Q: What does r²SCAN give for Bi2Ti2CaO (space group P4/mmm, No. 123)?
A: The average volume of calcium atoms by Bader partitioning is 16.2 Å³, the average volume of titanium atoms by Bader partitioning is 11.3 Å³, the average volume of bismuth atoms by Bader partitioning is 41.1 Å³ and the average volume of oxygen atoms by Bader partitioning is 12.8 Å³.